Simulation summary

amorphous In-Ga oxide (In:Ga = 1:5), O atom (neighbours Ga at 1.85 Å (which has 4 O), Ga at 1.92 Å (5 O), Ga at 1.98 Å (5 O)), defect-free, quenched sample 1, 1 eV broadening, energy scale calibrated to ZnO's measured peak; LAK with a full core hole on r²SCAN geometries (remark: not checked against measurements; a learned potential made the glass); cross section at the 1st of 3 maxima in the O K-edge NEXAFS spectrum: 1.10 Mb; X-ray absorption cross-section σ at the 2nd of 3 O K-edge peaks: 0.78 Mb; maximum cross-section of the 3rd of 3 peaks in the O K-edge absorption spectrum: 0.62 Mb
a-In–Ga–Zn–O with cation ratio In:Ga:Zn = 2:1:1, O atom (neighbours Ga at 1.90 Å (which has 4 O), In at 2.12 Å (5 O), In at 2.29 Å (6 O), In at 2.32 Å (5 O)), pristine, quenched model 5, 1 eV broadening, energies calibrated against the measured ZnO peak; r²SCAN with a full core hole (remark: not checked against measurements; a learned potential made the glass); cross section at the 1st of 2 maxima in the O K-edge NEXAFS spectrum: 1.14 Mb; X-ray absorption cross-section σ at the 2nd of 2 O K-edge peaks: 0.76 Mb
amorphous InGaZnO4 of low density (5.24 g/cm³), O atom (neighbours Ga at 1.83 Å (which has 4 O), Zn at 1.99 Å (4 O), In at 2.04 Å (5 O)), defect-free, quenched sample 7, rearranged to a lower form, 1 eV broadening, energy scale calibrated to ZnO's measured peak; r²SCAN with half a core hole (remark: not checked against measurements; a learned potential made the glass); cross section at the 1st of 3 maxima in the O K-edge NEXAFS spectrum: 0.97 Mb; X-ray absorption cross-section σ at the 2nd of 3 O K-edge peaks: 0.89 Mb; maximum cross-section of the 3rd of 3 peaks in the O K-edge absorption spectrum: 0.90 Mb
a-Ga-Zn-O (cation ratio Ga:Zn = 2:1), O atom (neighbours Ga at 1.79 Å (which has 4 O), Zn at 1.90 Å (4 O), Ga at 1.96 Å (5 O)), pristine, quenched model 1, 1 eV broadening, energies calibrated against the measured ZnO peak; r²SCAN with a full core hole (remark: not checked against measurements; a learned potential made the glass); cross section at the 1st of 4 maxima in the O K-edge NEXAFS spectrum: 1.04 Mb; X-ray absorption cross-section σ at the 2nd of 4 O K-edge peaks: 0.78 Mb; maximum cross-section of the 3rd of 4 peaks in the O K-edge absorption spectrum: 0.85 Mb; O K-edge absorption cross section at the 4th of 4 peaks: 0.62 Mb
amorphous In-Ga-Zn oxide (In:Ga:Zn = 2:3:1), O atom (neighbours Ga at 1.81 Å (which has 4 O), Ga at 1.97 Å (6 O), In at 2.16 Å (6 O)), defect-free, quenched sample 4, 1 eV broadening, energy scale calibrated to ZnO's measured peak; LAK with a full core hole on r²SCAN geometries (remark: not checked against measurements; a learned potential made the glass); cross section at the 1st of 2 maxima in the O K-edge NEXAFS spectrum: 0.93 Mb; X-ray absorption cross-section σ at the 2nd of 2 O K-edge peaks: 0.98 Mb